1. interstitial H near the a-HfO2/a-In2O3 interface, depth of 2.1 Å in amorphous HfO2 from interface 1, 1 O neighbor(s) in charge state +1, 2 Hf and 1 In neighbor(s) in charge state -1: HSE06 (remark: one site in one model; one charge is only metastable; not converged with the cell's size; its depth differs with its charge; this method missed its lab check) transition level above valence band of amorphous In2O3 (+1/-1) 3.67 eV, transition level below conduction band of amorphous In2O3 (+1/-1) -1.63 eV, transition level above valence band of amorphous HfO2 (+1/-1) 3.95 eV, transition level below conduction band of amorphous HfO2 (+1/-1) 1.60 eV